PdSi (Pnma), MnP-type structure, axes b < a < c, in shear on (101) along [010], other stresses relaxed by r2SCAN meta-GGA → bond length d of the most stretched Si–Si pair at a shear strain of 14% 2.993 Å, bond length d of the most stretched Si–Si pair at a shear strain of 15.8% 2.895 Å, bond length d of the most stretched Si–Si pair at a shear strain of 17.5% 2.790 Å
CoSi2 (Fm-3m), fluorite-type structure, in tension along [211], other stresses relaxed by r2SCAN meta-GGA → spacing of the Si-Si neighbours stretched most by the load at 0% strain in tension 2.656 Å, spacing of the Si-Si neighbours stretched most by the load at 1% strain in tension 2.685 Å, spacing of the Si-Si neighbours stretched most by the load at 2.5% strain in tension 2.733 Å, spacing of the Si-Si neighbours stretched most by the load at 5% strain in tension 2.829 Å, spacing of the Si-Si neighbours stretched most by the load at 7.5% strain in tension 2.944 Å